Computed values

compound; space group; case; method; computed minimum direct band gap [eV]
MgZn₂Se₃; Imm2; +4.5% uniaxial strain along [001], other dimensions held; r²SCAN; 2.049
NbVO₅; Pmn2₁; -1% uniaxial strain along [010]; r²SCAN; 2.224